Calculated properties

crystal & case & theory & remark & stable charge state across the In$_{0.5}$Ga$_{0.5}$As band gap [e] \\
\hline
Ga dangling bond (backed by two As and one O) with added SH near the interface of Al2O3 on cation-terminated In0.5Ga0.5As(001) & in In$_{0.5}$Ga$_{0.5}$As, 0.3 Å from the lower cation-terminated In$_{0.5}$Ga$_{0.5}$As(001)/Al$_{2}$O$_{3}$ interface (no. 2) & HISS & one site in one model; shallow levels aren't counted; a lower structure may be missing; the passivant also bonds to other atoms & 0.00 \\